According to a mean-field microkinetic model on RPBE//rev-vdW-DF2 (worse than guessing on published processes), thermally driven Mo ALD on the Mo(110) substrate with allyldicarbonyl(cyclopentadienyl)molybdenum dosed first, O2 second and H2 third (doses: 10 Pa for 2 s then 100 Pa for 10 s then 100 Pa for 10 s, with 5 s purges) (remark: this model missed its lab check; the precursor already loosens a ligand as it lands; the model has no sink for the precursor's carbon, so any that stays limits growth; saturation is unsure, as dense layers rebuild the surface; no growth of Mo, with solid Mo4O11 favoured; that may be false, as this functional puts deposition too far uphill) has a net Mo loading per cycle at T = 100 °C of 0.00 atoms/nm² and a net Mo loading per cycle at T = 200 °C of 0.00 atoms/nm².